Relaxed structures from a DFT study of the reaction O-H* + AlCl3 → O-AlCl2* + HCl (first ligand exchange) on chlorinated α-Al2O3(0001), with 5.1 terminal Cl and 5.1 bridging OH per nm²

They can include metastable forms, forms that only their symmetry keeps from distorting, and reference structures, such as a clean host or a free molecule. Many lattices were held, and may come from another functional. Learned potentials proposed many of the starting structures, and made any amorphous part.

A slab (57 Al, 17 Cl, 14 H and 84 O atoms), relaxed in r2SCAN+rVV10 with the first 49 atoms held:
172
Lattice="12.5758 0 0 -6.2879 10.891 0 0 0 27.5" pbc="T T F"
Cl 7.958 1.451 6
Cl 3.473 2.996 6
Cl -1.035 4.543 6
Cl 7.07 6.114 6
Cl 2.557 7.667 6
Cl -1.926 9.218 6
Cl 6.163 10.778 6.001
H 1.761 1.189 7.833
H 9.84 2.75 7.829
H 5.354 4.301 7.833
H 0.86 5.86 7.831
H -3.632 7.416 7.831
H 4.453 8.972 7.831
H -0.038 10.528 7.832
Al 7.937 1.525 8.087
Al 3.446 3.079 8.087
Al -1.046 4.635 8.087
Al 7.04 6.192 8.087
Al 2.547 7.748 8.087
Al -1.944 9.303 8.087
Al 6.141 10.86 8.087
O 1.212 1.088 8.631
O 9.296 2.645 8.631
O 4.805 4.2 8.631
O 0.312 5.756 8.629
O -4.177 7.312 8.631
O 3.905 8.868 8.629
O -0.585 10.424 8.63
O 10.987 0.624 8.8
O 3.785 1.535 8.829
O 6.496 2.179 8.801
O -0.706 3.09 8.828
O 2.005 3.735 8.8
O 7.378 4.646 8.828
O -2.487 5.291 8.801
O 2.886 6.202 8.827
O 5.598 6.847 8.8
O -1.605 7.758 8.828
O 1.106 8.403 8.801
O 6.479 9.314 8.828
O -3.385 9.958 8.801
O 1.988 10.87 8.827
Al 5.338 1.126 9.641
Al 0.847 2.682 9.64
Al 8.931 4.238 9.641
Al 4.44 5.794 9.639
Al -0.051 7.35 9.64
Al -4.543 8.906 9.64
Al 3.542 10.462 9.64
Al 2.735 0.519 9.988
Al 10.815 2.074 9.99
Al 6.332 3.632 9.989
Al 1.832 5.184 9.972
Al -2.661 6.743 9.979
Al 5.432 8.303 9.98
Al 0.935 9.863 9.986
O 4.32 0.076 10.888
O 6.754 0.552 10.944
O -0.189 1.633 10.874
O 2.251 2.104 10.899
O 5.132 2.517 10.93
O 7.894 3.185 10.904
O 10.327 3.65 10.91
O 0.621 4.074 10.913
O 3.41 4.747 10.858
O 5.851 5.22 10.9
O 8.711 5.632 10.915
O -1.088 6.304 10.873
O 1.349 6.763 10.883
O 4.223 7.187 10.902
O 7.005 7.864 10.87
O -3.134 8.327 10.909
O -0.276 8.752 10.924
O 2.501 9.426 10.885
O 4.945 9.888 10.905
O -4.759 10.299 10.92
O 9.597 0.956 10.953
Al 12.558 0.005 11.736
Al 3.578 3.12 11.713
Al -0.92 4.659 11.731
Al 7.18 6.235 11.725
Al 2.684 7.772 11.695
Al -1.818 9.33 11.74
Al 8.074 1.568 11.802
Al 0.901 2.59 12.237
Al 4.517 5.707 12.221
Al -0.001 7.227 12.209
Al -4.469 8.824 12.239
Al 5.411 1.038 12.262
Al 9.001 4.133 12.26
Al 3.602 10.375 12.26
O 3.857 1.636 13.031
O -0.641 3.18 13.043
O 2.236 3.616 13.042
O 7.452 4.744 13.043
O 2.976 6.287 13.023
O 5.841 6.724 13.046
O 1.346 8.216 12.994
O 3.791 8.718 13.044
O 6.566 9.419 13.043
O 11.204 0.489 13.085
O 1.084 0.953 13.07
O 9.153 2.499 13.148
O 4.674 4.087 13.061
O -2.253 5.166 13.052
O 0.182 5.622 13.069
O 8.281 7.198 13.087
O -1.5 7.877 13.063
O -3.123 9.841 13.065
O 8.31 0.074 13.155
O 6.733 2.015 13.169
O -0.662 10.326 13.18
Al 0.914 9.7 13.898
Al 2.649 0.534 13.979
Al 6.238 3.669 13.986
Al 1.75 5.201 13.977
Al -2.722 6.76 14.007
Al 5.36 8.307 13.977
Al 10.736 2.055 14.067
Al 3.612 3.067 14.283
Al -0.855 4.58 14.309
Al 7.237 6.155 14.314
Al 2.791 7.683 14.278
Al -6.235 10.818 14.33
Al -1.713 9.281 14.368
Al 8.091 1.493 14.48
O 2.485 1.991 15.143
O 5.171 2.672 15.054
O 0.703 4.191 15.106
O 8.779 5.749 15.108
O 1.608 6.672 15.129
O 4.308 7.285 15.123
O -4.676 10.396 15.136
O 9.639 1.029 15.237
O -2.006 3.537 15.175
O 6.074 5.109 15.164
O -2.882 8.227 15.184
O -0.132 8.845 15.172
O 2.405 9.332 15.161
O 5.18 9.733 15.154
O -0.297 1.523 15.297
O -1.225 6.182 15.308
O 6.875 7.736 15.33
O 7.806 3.137 15.431
O 3.273 4.632 15.354
O -2.122 10.871 15.387
O 6.936 0.665 15.832
Al 1.035 2.652 15.863
Al 9.18 4.261 15.919
Al 4.632 5.75 15.889
Al 0.162 7.25 15.895
Al -4.348 8.85 15.884
H 1.951 9.068 15.982
Al 3.863 10.439 16.05
Al 5.238 1.301 16.071
H 6.337 7.61 16.135
H -2.713 10.689 16.144
H -0.699 1.25 16.21
H 7.284 2.985 16.242
H 2.739 4.475 16.159
H -1.692 6.007 16.16
Al 7.287 0.2 17.586
Cl 11.334 0.402 17.722
Cl 4.591 2.179 17.876
Cl 1.155 2.957 17.923
Cl 9.59 4.83 17.895
Cl 0.17 6.855 17.944
Cl 2.539 9.526 17.884
Cl 4.682 6.008 17.962
Cl -4.387 8.917 17.968
Cl -0.74 10.068 18.198
Cl 8.028 1.919 18.516

A slab (57 Al, 17 Cl, 14 H and 84 O atoms), relaxed in r2SCAN+rVV10 with the first 49 atoms held:
172
Lattice="12.5758 0 0 -6.2879 10.891 0 0 0 27.5" pbc="T T F"
Cl 7.958 1.451 6
Cl 3.473 2.996 6
Cl -1.035 4.543 6
Cl 7.07 6.114 6
Cl 2.557 7.667 6
Cl -1.926 9.218 6
Cl 6.163 10.778 6.001
H 1.761 1.189 7.833
H 9.84 2.75 7.829
H 5.354 4.301 7.833
H 0.86 5.86 7.831
H -3.632 7.416 7.831
H 4.453 8.972 7.831
H -0.038 10.528 7.832
Al 7.937 1.525 8.087
Al 3.446 3.079 8.087
Al -1.046 4.635 8.087
Al 7.04 6.192 8.087
Al 2.547 7.748 8.087
Al -1.944 9.303 8.087
Al 6.141 10.86 8.087
O 1.212 1.088 8.631
O 9.296 2.645 8.631
O 4.805 4.2 8.631
O 0.312 5.756 8.629
O -4.177 7.312 8.631
O 3.905 8.868 8.629
O -0.585 10.424 8.63
O 10.987 0.624 8.8
O 3.785 1.535 8.829
O 6.496 2.179 8.801
O -0.706 3.09 8.828
O 2.005 3.735 8.8
O 7.378 4.646 8.828
O -2.487 5.291 8.801
O 2.886 6.202 8.827
O 5.598 6.847 8.8
O -1.605 7.758 8.828
O 1.106 8.403 8.801
O 6.479 9.314 8.828
O -3.385 9.958 8.801
O 1.988 10.87 8.827
Al 5.338 1.126 9.641
Al 0.847 2.682 9.64
Al 8.931 4.238 9.641
Al 4.44 5.794 9.639
Al -0.051 7.35 9.64
Al -4.543 8.906 9.64
Al 3.542 10.462 9.64
Al 2.732 0.52 9.985
Al 10.818 2.074 9.986
Al 6.328 3.636 9.983
Al 1.834 5.187 9.98
Al -2.662 6.742 9.981
Al 5.434 8.299 9.986
Al 0.938 9.858 9.983
O 4.316 0.075 10.878
O 6.751 0.542 10.93
O 9.602 0.954 10.935
O -0.185 1.632 10.872
O 2.248 2.107 10.895
O 5.126 2.52 10.919
O 7.895 3.19 10.884
O 10.331 3.651 10.899
O 0.623 4.076 10.907
O 3.408 4.752 10.869
O 5.847 5.218 10.906
O 8.706 5.631 10.914
O -1.085 6.313 10.874
O 1.358 6.783 10.909
O 4.224 7.188 10.917
O 7.006 7.858 10.88
O -3.133 8.319 10.914
O -0.269 8.749 10.934
O 2.503 9.418 10.891
O 4.947 9.88 10.911
O -4.76 10.295 10.919
Al 12.565 0.004 11.74
Al 3.574 3.12 11.716
Al -0.918 4.666 11.718
Al 7.175 6.224 11.741
Al 2.696 7.782 11.724
Al -1.824 9.332 11.735
Al 8.074 1.573 11.751
Al 5.395 1.052 12.237
Al 0.908 2.585 12.235
Al 9 4.134 12.247
Al 4.514 5.703 12.242
Al 0.008 7.238 12.232
Al -4.478 8.805 12.247
Al 3.625 10.369 12.259
O 3.84 1.634 12.996
O -0.632 3.178 13.04
O 2.234 3.614 13.049
O -2.259 5.159 13.027
O 0.196 5.612 13.045
O 2.958 6.3 13.047
O 8.355 0.047 13.12
O 11.226 0.494 13.067
O 1.091 0.946 13.073
O 6.744 2 13.096
O 9.17 2.491 13.103
O 4.68 4.074 13.076
O 7.458 4.733 13.051
O 5.836 6.718 13.067
O 8.286 7.179 13.108
O -1.484 7.892 13.089
O 1.33 8.272 13.097
O 3.768 8.724 13.09
O 6.563 9.406 13.056
O -3.142 9.824 13.06
O -0.719 10.303 13.131
Al 0.835 9.839 13.859
Al 2.659 0.526 13.974
Al 10.757 2.067 14.04
Al 6.255 3.619 14.008
Al 1.739 5.191 13.987
Al -2.711 6.736 14.016
Al 5.347 8.308 14.019
Al 3.628 3.036 14.283
Al -0.865 4.585 14.288
Al 7.245 6.128 14.338
Al 2.752 7.685 14.32
Al -6.226 10.806 14.335
Al 8.145 1.474 14.383
Al -1.752 9.274 14.361
O 5.163 2.565 15.033
O 2.484 1.98 15.135
O 0.683 4.193 15.118
O 4.286 7.264 15.144
O 9.692 1.056 15.172
O -2.012 3.548 15.165
O 6.075 5.075 15.172
O 8.792 5.718 15.164
O -1.211 6.207 15.151
O 1.569 6.643 15.175
O -2.884 8.219 15.198
O 5.164 9.762 15.159
O -4.665 10.383 15.151
O 4.17 0.02 15.294
O 6.949 0.351 15.331
O -0.27 1.525 15.317
O 7.749 3.05 15.34
O 6.867 7.721 15.348
O -0.081 8.867 15.333
O 3.286 4.597 15.368
O 2.551 9.267 15.602
Al 1.056 2.659 15.854
Al 9.123 4.169 15.922
Al 4.64 5.723 15.896
Al -4.35 8.837 15.911
H -1.687 6.097 16.026
Al 5.454 1.208 16.078
Al 0.148 7.15 16.082
Al 3.904 10.564 16.132
H -2.706 10.735 16.051
H -0.624 1.216 16.224
H 7.217 2.943 16.192
H 2.775 4.411 16.184
H 6.356 7.584 16.17
H 2.625 8.597 16.349
Al 0.863 9.908 16.664
Cl 5.978 2.506 17.737
Cl 11.6 0.181 17.756
Cl -1.107 6.578 17.804
Cl 1.519 8.026 17.845
Cl -0.983 10.353 17.809
Cl 8.563 0.21 17.85
Cl 1.401 2.98 17.9
Cl 9.048 4.072 18.002
Cl 4.685 5.99 17.97
Cl -4.407 8.814 17.995

A slab (57 Al, 17 Cl, 14 H and 84 O atoms), relaxed in r2SCAN+rVV10 with the first 49 atoms held:
172
Lattice="12.5758 0 0 -6.2879 10.891 0 0 0 27.5" pbc="T T F"
Cl 7.958 1.451 6
Cl 3.473 2.996 6
Cl -1.035 4.543 6
Cl 7.07 6.114 6
Cl 2.557 7.667 6
Cl -1.926 9.218 6
Cl 6.163 10.778 6.001
H 1.761 1.189 7.833
H 9.84 2.75 7.829
H 5.354 4.301 7.833
H 0.86 5.86 7.831
H -3.632 7.416 7.831
H 4.453 8.972 7.831
H -0.038 10.528 7.832
Al 7.937 1.525 8.087
Al 3.446 3.079 8.087
Al -1.046 4.635 8.087
Al 7.04 6.192 8.087
Al 2.547 7.748 8.087
Al -1.944 9.303 8.087
Al 6.141 10.86 8.087
O 1.212 1.088 8.631
O 9.296 2.645 8.631
O 4.805 4.2 8.631
O 0.312 5.756 8.629
O -4.177 7.312 8.631
O 3.905 8.868 8.629
O -0.585 10.424 8.63
O 10.987 0.624 8.8
O 3.785 1.535 8.829
O 6.496 2.179 8.801
O -0.706 3.09 8.828
O 2.005 3.735 8.8
O 7.378 4.646 8.828
O -2.487 5.291 8.801
O 2.886 6.202 8.827
O 5.598 6.847 8.8
O -1.605 7.758 8.828
O 1.106 8.403 8.801
O 6.479 9.314 8.828
O -3.385 9.958 8.801
O 1.988 10.87 8.827
Al 5.338 1.126 9.641
Al 0.847 2.682 9.64
Al 8.931 4.238 9.641
Al 4.44 5.794 9.639
Al -0.051 7.35 9.64
Al -4.543 8.906 9.64
Al 3.542 10.462 9.64
Al 2.732 0.521 9.983
Al 10.817 2.075 9.985
Al 6.328 3.633 9.986
Al 1.835 5.187 9.98
Al -2.661 6.742 9.98
Al 5.429 8.3 9.983
Al 0.941 9.858 9.985
O 4.314 0.077 10.878
O 6.749 0.549 10.926
O 9.606 0.962 10.926
O -0.186 1.635 10.872
O 2.248 2.104 10.896
O 5.127 2.519 10.923
O 7.895 3.191 10.891
O 10.33 3.659 10.909
O 0.622 4.08 10.915
O 3.41 4.747 10.869
O 5.846 5.216 10.906
O 8.709 5.632 10.922
O -1.088 6.308 10.881
O 1.352 6.771 10.905
O 4.223 7.187 10.912
O 7.005 7.859 10.875
O -3.13 8.321 10.914
O -0.275 8.744 10.926
O 2.504 9.416 10.888
O 4.948 9.884 10.907
O -4.76 10.295 10.919
Al 12.562 0.006 11.74
Al 3.577 3.114 11.718
Al -0.918 4.664 11.728
Al 7.17 6.227 11.733
Al 2.692 7.771 11.744
Al -1.815 9.34 11.724
Al 8.079 1.569 11.759
Al 5.407 1.042 12.249
Al 0.903 2.581 12.234
Al 4.507 5.699 12.239
Al 0.007 7.242 12.221
Al -4.483 8.817 12.235
Al 3.619 10.372 12.245
Al 8.996 4.137 12.256
O 3.849 1.633 13.01
O -0.637 3.181 13.039
O 2.234 3.607 13.041
O 2.972 6.308 13.043
O 6.557 9.41 13.048
O 8.353 0.093 13.073
O 11.215 0.493 13.066
O 1.085 0.943 13.071
O 6.732 2.017 13.121
O 9.169 2.503 13.114
O 4.679 4.071 13.089
O 7.45 4.74 13.058
O -2.255 5.173 13.066
O 0.176 5.629 13.087
O 5.831 6.718 13.062
O 8.27 7.193 13.095
O -1.49 7.865 13.106
O 1.319 8.255 13.058
O 3.765 8.729 13.073
O -3.137 9.827 13.052
O -0.677 10.292 13.125
Al 0.933 9.824 13.887
Al 2.649 0.53 13.98
Al 6.244 3.628 14.029
Al 1.767 5.186 13.96
Al -2.749 6.758 13.999
Al 5.336 8.305 13.988
Al 10.744 2.045 14.057
Al 3.625 3.026 14.294
Al -0.861 4.563 14.303
Al 7.22 6.143 14.326
Al -1.761 9.304 14.325
Al 6.322 10.801 14.339
Al 8.128 1.483 14.389
Al 2.748 7.767 14.379
O 2.466 1.979 15.137
O 5.149 2.594 15.098
O 0.691 4.187 15.113
O 8.777 5.742 15.134
O 1.607 6.617 15.128
O 5.12 9.738 15.133
O -4.684 10.383 15.148
O 9.653 1.041 15.201
O -2.016 3.532 15.161
O 6.065 5.094 15.186
O 4.291 7.283 15.153
O -2.88 8.225 15.189
O 4.161 0.038 15.268
O -0.3 1.516 15.303
O 3.268 4.599 15.345
O 6.863 7.736 15.333
O -0.167 8.865 15.252
O 6.937 0.386 15.364
O 7.764 3.077 15.359
O -1.226 6.148 15.4
O 2.296 9.327 15.354
Al 0.165 7.189 15.817
Al 1.028 2.642 15.853
Al 9.123 4.194 15.874
Al 4.608 5.731 15.881
Al -4.353 8.841 15.899
Al 3.757 10.424 16.048
H -2.695 10.746 16.036
Al 5.483 1.218 16.112
H 6.315 7.628 16.133
H 11.889 1.182 16.209
H 7.231 2.944 16.227
H 2.737 4.43 16.151
H -1.782 5.99 16.192
Al 0.86 9.802 16.541
Cl 11.498 0.219 17.677
Cl 6.246 2.502 17.753
Cl -0.99 10.435 17.759
Cl 1.365 2.983 17.901
Cl 9.427 4.534 17.922
Cl 0.545 7.602 17.858
Cl 4.555 5.891 17.976
Cl -4.385 8.793 17.986
Cl 2.312 10.474 17.981
H 3.085 6.715 19.925
Cl 2.477 7.393 20.828

A slab (57 Al, 17 Cl, 14 H and 84 O atoms), relaxed in r2SCAN+rVV10 with the first 49 atoms held:
172
Lattice="12.5758 0 0 -6.2879 10.891 0 0 0 27.5" pbc="T T F"
Cl 7.958 1.451 6
Cl 3.473 2.996 6
Cl -1.035 4.543 6
Cl 7.07 6.114 6
Cl 2.557 7.667 6
Cl -1.926 9.218 6
Cl 6.163 10.778 6
H 1.761 1.189 7.833
H 9.84 2.75 7.829
H 5.354 4.301 7.833
H 0.86 5.86 7.831
H -3.632 7.416 7.831
H 4.453 8.972 7.831
H -0.038 10.528 7.832
Al 7.937 1.525 8.087
Al 3.446 3.079 8.087
Al -1.046 4.635 8.087
Al 7.04 6.192 8.087
Al 2.547 7.748 8.087
Al -1.944 9.303 8.087
Al 6.141 10.86 8.087
O 1.212 1.088 8.631
O 9.296 2.645 8.631
O 4.805 4.2 8.631
O 0.312 5.756 8.629
O -4.177 7.312 8.631
O 3.905 8.868 8.629
O -0.585 10.424 8.63
O 10.987 0.624 8.8
O 3.785 1.535 8.829
O 6.496 2.179 8.801
O -0.706 3.09 8.828
O 2.005 3.735 8.8
O 7.377 4.646 8.828
O -2.487 5.291 8.801
O 2.886 6.202 8.827
O 5.598 6.847 8.8
O -1.605 7.758 8.828
O 1.106 8.403 8.801
O 6.479 9.314 8.828
O -3.385 9.959 8.801
O 1.988 10.87 8.827
Al 5.338 1.126 9.641
Al 0.847 2.682 9.64
Al 8.931 4.238 9.641
Al 4.44 5.794 9.639
Al -0.051 7.349 9.64
Al -4.543 8.906 9.64
Al 3.542 10.462 9.64
Al 2.735 0.52 9.985
Al 10.819 2.077 9.982
Al 6.326 3.632 9.983
Al 1.836 5.188 9.984
Al -2.656 6.744 9.983
Al 5.428 8.299 9.984
Al 0.937 9.855 9.985
O 4.31 0.078 10.881
O 6.744 0.546 10.91
O 9.609 0.964 10.919
O -0.183 1.635 10.876
O 2.254 2.102 10.909
O 5.118 2.52 10.92
O 7.901 3.192 10.876
O 10.338 3.66 10.907
O 0.628 4.074 10.918
O 3.409 4.748 10.878
O 5.845 5.214 10.909
O 8.71 5.632 10.92
O -1.082 6.306 10.877
O 1.356 6.772 10.91
O 4.218 7.186 10.922
O 7.003 7.858 10.876
O -3.135 8.325 10.912
O -0.271 8.744 10.925
O 2.51 9.415 10.878
O 4.947 9.881 10.907
O -4.762 10.299 10.921
Al 12.561 0.003 11.731
Al 8.071 1.561 11.731
Al 3.58 3.115 11.734
Al -0.911 4.673 11.73
Al 7.17 6.227 11.733
Al 2.68 7.786 11.737
Al -1.81 9.337 11.741
Al 5.408 1.027 12.241
Al 0.915 2.587 12.238
Al 9 4.144 12.236
Al 4.503 5.699 12.24
Al 0.019 7.253 12.244
Al -4.475 8.81 12.239
Al 3.608 10.365 12.239
O 6.56 9.404 13.048
O 8.355 0.073 13.05
O 11.224 0.489 13.062
O 1.086 0.955 13.093
O 3.869 1.627 13.051
O 6.731 2.046 13.062
O 9.169 2.515 13.091
O -0.626 3.18 13.05
O 2.241 3.6 13.065
O 4.678 4.067 13.097
O 7.462 4.74 13.051
O -2.251 5.158 13.06
O 0.188 5.612 13.08
O 2.962 6.292 13.061
O 5.83 6.711 13.064
O 8.272 7.178 13.097
O -1.516 7.853 13.065
O 1.336 8.271 13.073
O 3.776 8.729 13.093
O -3.146 9.822 13.063
O -0.707 10.286 13.114
Al 2.661 0.514 13.987
Al 10.742 2.075 13.991
Al 6.252 3.626 13.992
Al 1.749 5.182 13.997
Al -2.727 6.74 13.989
Al 5.346 8.289 13.994
Al 0.869 9.851 14.014
Al 8.136 1.47 14.321
Al 3.646 3.024 14.328
Al -0.84 4.579 14.322
Al 7.246 6.132 14.327
Al 2.731 7.685 14.334
Al -1.738 9.243 14.345
Al -6.234 10.801 14.322
O 9.688 1.063 15.134
O 0.708 4.156 15.145
O -4.681 10.392 15.139
O 6.982 0.422 15.18
O 2.492 1.966 15.171
O 5.198 2.612 15.151
O -1.999 3.53 15.174
O 6.086 5.081 15.168
O 8.804 5.723 15.154
O 1.539 6.64 15.168
O 4.284 7.273 15.158
O -2.911 8.195 15.179
O -0.19 8.844 15.206
O 5.188 9.743 15.166
O 7.767 3.062 15.331
O -1.174 6.163 15.328
O 6.864 7.718 15.335
O 2.395 9.305 15.322
O -2.115 10.84 15.341
O -0.314 1.495 15.353
O 3.277 4.616 15.353
Al 5.533 1.066 15.888
Al 1.048 2.612 15.884
Al 9.129 4.169 15.887
Al 4.645 5.727 15.889
Al -4.363 8.847 15.88
Al 3.755 10.417 15.873
Al 0.142 7.32 15.996
H 7.227 2.957 16.136
H -1.773 6.049 16.087
H 6.332 7.612 16.146
H 1.88 9.164 16.143
H -2.669 10.751 16.138
H 11.724 1.375 16.159
H 2.742 4.484 16.158
Cl -1.414 7.463 17.849
Cl 1.676 7.727 17.828
Cl 5.486 1.097 17.975
Cl 1.073 2.722 17.968
Cl 9.053 4.185 17.974
Cl 4.701 5.77 17.977
Cl -4.528 8.956 17.962
Cl 3.844 10.609 17.951
Al 0.139 7.543 19.457
Cl 0.359 5.681 20.341
Cl -0.032 9.286 20.557

A slab (57 Al, 17 Cl, 14 H and 84 O atoms), relaxed in r2SCAN+rVV10 with the first 49 atoms held:
172
Lattice="12.5758 0 0 -6.2879 10.891 0 0 0 27.5" pbc="T T F"
Cl 7.958 1.451 6
Cl 3.473 2.996 6
Cl -1.035 4.543 6
Cl 7.07 6.114 6
Cl 2.557 7.667 6
Cl -1.926 9.218 6
Cl 6.163 10.778 6
H 1.761 1.189 7.833
H 9.84 2.75 7.829
H 5.354 4.301 7.833
H 0.86 5.86 7.831
H -3.632 7.416 7.831
H 4.453 8.972 7.831
H -0.038 10.528 7.832
Al 7.937 1.525 8.087
Al 3.446 3.079 8.087
Al -1.046 4.635 8.087
Al 7.04 6.192 8.087
Al 2.547 7.748 8.087
Al -1.944 9.303 8.087
Al 6.141 10.86 8.087
O 1.212 1.088 8.631
O 9.296 2.645 8.631
O 4.805 4.2 8.631
O 0.312 5.756 8.629
O -4.177 7.312 8.631
O 3.905 8.868 8.629
O -0.585 10.424 8.63
O 10.987 0.624 8.8
O 3.785 1.535 8.829
O 6.496 2.179 8.801
O -0.706 3.09 8.828
O 2.005 3.735 8.8
O 7.377 4.646 8.828
O -2.487 5.291 8.801
O 2.886 6.202 8.827
O 5.598 6.847 8.8
O -1.605 7.758 8.828
O 1.106 8.403 8.801
O 6.479 9.314 8.828
O -3.385 9.959 8.801
O 1.988 10.87 8.827
Al 5.338 1.126 9.641
Al 0.847 2.682 9.64
Al 8.931 4.238 9.641
Al 4.44 5.794 9.639
Al -0.051 7.349 9.64
Al -4.543 8.906 9.64
Al 3.542 10.462 9.64
Al 2.733 0.52 9.983
Al 10.818 2.078 9.984
Al 6.327 3.632 9.983
Al 1.836 5.187 9.983
Al -2.656 6.743 9.986
Al 5.431 8.298 9.985
Al 0.936 9.856 9.982
O 4.308 0.078 10.878
O 6.743 0.543 10.904
O 9.608 0.964 10.918
O -0.186 1.638 10.878
O 2.251 2.103 10.906
O 5.117 2.519 10.916
O 7.902 3.194 10.875
O 10.34 3.664 10.914
O 0.625 4.077 10.924
O 3.411 4.747 10.875
O 5.848 5.214 10.91
O 8.714 5.633 10.926
O -1.084 6.305 10.884
O 1.353 6.77 10.908
O 4.221 7.188 10.918
O 7.006 7.856 10.881
O -3.136 8.324 10.913
O -0.274 8.741 10.926
O 2.51 9.414 10.876
O 4.948 9.883 10.907
O -4.762 10.299 10.919
Al 12.563 0.005 11.731
Al 8.068 1.562 11.726
Al 3.579 3.114 11.731
Al -0.912 4.675 11.745
Al 7.173 6.223 11.743
Al 2.681 7.782 11.727
Al -1.814 9.339 11.737
Al 5.405 1.028 12.236
Al 0.91 2.589 12.237
Al 9.002 4.146 12.244
Al 4.513 5.696 12.238
Al 0.011 7.256 12.24
Al -4.476 8.805 12.243
Al 3.611 10.368 12.236
O 8.357 0.067 13.047
O 3.864 1.626 13.044
O 6.729 2.038 13.045
O 2.971 6.294 13.041
O 6.559 9.407 13.047
O 11.222 0.493 13.064
O 1.081 0.96 13.089
O 9.176 2.51 13.088
O -0.628 3.189 13.063
O 2.241 3.6 13.057
O 4.682 4.064 13.095
O 7.463 4.744 13.055
O -2.253 5.162 13.089
O 0.185 5.625 13.099
O 5.836 6.713 13.065
O 8.275 7.177 13.117
O -1.524 7.847 13.075
O 1.337 8.268 13.07
O 3.782 8.734 13.091
O -3.15 9.822 13.061
O -0.713 10.286 13.101
Al 2.655 0.519 13.986
Al 10.74 2.078 14.002
Al 6.258 3.619 13.999
Al 1.764 5.173 13.98
Al -2.737 6.74 14.029
Al 5.359 8.294 13.992
Al 0.861 9.854 13.996
Al 8.135 1.462 14.311
Al 3.651 3.02 14.325
Al -0.849 4.586 14.348
Al 7.244 6.129 14.345
Al 2.762 7.691 14.314
Al -1.759 9.252 14.335
Al -6.24 10.808 14.322
O 9.685 1.059 15.145
O 5.194 2.603 15.147
O 0.711 4.169 15.147
O 4.303 7.278 15.147
O -4.686 10.397 15.125
O 6.98 0.415 15.171
O 2.486 1.972 15.166
O 7.742 3.059 15.249
O -2.003 3.536 15.207
O 6.078 5.082 15.178
O 8.793 5.712 15.194
O 1.609 6.628 15.151
O -2.914 8.205 15.199
O -0.205 8.845 15.177
O 5.183 9.752 15.17
O -0.317 1.507 15.348
O 3.28 4.61 15.334
O 6.871 7.727 15.349
O 2.38 9.283 15.329
O -2.119 10.844 15.331
O -1.178 6.182 15.389
Al 0.179 7.294 15.835
Al 5.535 1.063 15.891
Al 1.048 2.623 15.887
Al 9.099 4.141 15.91
Al 4.634 5.73 15.886
Al -4.365 8.869 15.901
Al 3.738 10.404 15.881
H 7.276 2.941 16.103
H 2.747 4.488 16.142
H 6.315 7.636 16.145
H 1.855 9.178 16.145
H -2.662 10.754 16.137
H 11.719 1.397 16.152
H -1.712 6.116 16.228
Cl 8.66 3.711 17.921
Cl 0.9 7.585 17.9
Cl 5.445 1.058 17.973
Cl 1.046 2.74 17.969
Cl 4.566 5.789 17.971
Cl -4.559 9.111 17.965
Cl 3.694 10.457 17.965
Cl -2.283 6.552 18.134
Al -0.755 7.162 19.525
Cl -1.142 9.008 20.386
Cl 0.073 5.603 20.616
